B$_{2}$NU$_{2}$ [R$\bar{3}$m, rhombohedral] / r²SCAN / net moment 0.00 μB per atom
copper monochloride (CuCl) [P2$_{1}$, monoclinic], spin-unpolarized / r²SCAN / energy of formation -0.51 eV per atom [expt.: CuCl (zincblende, F-43m): formation enthalpy -134.7 kJ/mol (298 K)]
AgO$_{5}$SiV [Imm2, orthorhombic] / r²SCAN+U / energy of formation -2.17 eV per atom
LuOCl [P4/nmm] / HSE / calculated least direct gap 6.16 eV / density 6.69 g/cm³ / energy above competing phases 73 meV/atom